DFT results

VPt3S8 [P-3m1], Fe substituting for Pt (site 1 of 2), 1 in 9 by r2SCAN+rVV10 (remark: doubtful: the run may have ended in a false, metastable or unconverged electronic or spin state) → ΔE_sub 0.58 eV
TaRuRhGa (100) [I-4m2, No. 119], 4.1 Å film by AM05 (remark: doubtful: it includes the strain energy of another functional's geometry) → specific surface energy 2.56 J/m²
Hf3ZrSe12 [Cm, No. 8] by PET-MAD-S 1.6 (machine-learned potential) (remark: doubtful: it includes the strain energy of another functional's geometry) → E_f -1.18 eV atom⁻¹
MoAl5 [R-3c, No. 167], Zn-on-Mo substitution, 1 in 8 by HSE → ΔE_sub 3.19 eV
MgZnSe2 [Cm, No. 8], neutral Zn vacancy (site 1 of 3), 24-atom cell, from the pure elements by HSE (remark: doubtful: it includes the strain energy of another functional's geometry) → E_f 4.26 eV
Pt7Cu [Fm-3m, No. 225], Ga-on-Cu substitution, 1 in 4 by BEEF-vdW → electronic DOS in a window of about ±0.4 eV centered on the Fermi energy 1.183 states/eV per atom
Zr6CN [P-31c, No. 163] by WC → electronic DOS in a window of about ±0.4 eV centered on the Fermi energy 0.907 states/eV per atom
MgNiSi [Pnma, No. 62], Cu-on-Ni substitution, 1 in 8 by GGA-PBEsol → electronic DOS in a window of about ±0.4 eV centered on the Fermi energy 0.366 states/eV per atom